DFT results

## hydroxylated m-ZrO2(-111), 4.5 bridging OH groups per nm², ordered monolayer of the silanetriol C4H12O3Si (O-H* + R-Si(OH)3 → O-Si(OH)2R* + H2O, R = butyl)
r2SCAN+rVV10 on rev-vdW-DF2 geometries results
remark: not checked against measurements; the silanes aren't cross-linked; a small difference, which magnifies errors; at one density or more, includes a rearrangement of the surface; at one density or more, protons moved, so the layer isn't quite the equation's product
incremental reaction energy per added molecule (2.25 → 4.51 nm⁻², negative if exothermic): -1.0 eV

## hydroxylated alpha-Al2O3(1-102), 4.1 terminal OH nm⁻² and 4.1 bridging OH nm⁻², ordered monolayer of the aminosilane C22H49NSi (O-H* + R-SiMe2(NMe2) → O-SiMe2R* + HNMe2, R = octadecyl)
rev-vdW-DF2 results
remark: not checked against measurements; a small difference, which magnifies errors
incremental reaction energy per added molecule (2.05 → 2.74 nm⁻², negative if exothermic): -1.4 eV

## bare NiAl(110), ordered monolayer of the thiol C11H24OS (R-SH → RS* + ½ H2, R = 11-hydroxyundecyl)
r2SCAN+rVV10 on rev-vdW-DF2 geometries results
remark: not checked against measurements; a small difference, which magnifies errors
incremental reaction energy per added molecule (3.46 → 4.33 nm⁻², negative if exothermic): -2.3 eV

## bare rutile TiO2(110), ordered monolayer of the sulfonic acid C18H38O3S (R-SO3H → RSO3* + H*, R = octadecyl, H* on a surface anion)
rev-vdW-DF2 results
remark: not checked against measurements; sensitive to the slab's thickness; a small difference, which magnifies errors
incremental reaction energy per added molecule (2.61 → 3.49 nm⁻², negative if exothermic): -2.5 eV

## pristine GaN(10-10), ordered monolayer of the phosphonic acid C11H23O3P (R-PO(OH)2 → RPO3H* + H*, R = undec-10-enyl, H* on a surface anion)
rev-vdW-DF2 results
remark: not checked against measurements; a small difference, which magnifies errors; at one density or more, protons moved, so the layer isn't quite the equation's product
incremental reaction energy per added molecule (2.43 → 3.04 nm⁻², negative if exothermic): -5.9 eV
incremental reaction energy per added molecule (3.04 → 4.06 nm⁻², negative if exothermic): -2.8 eV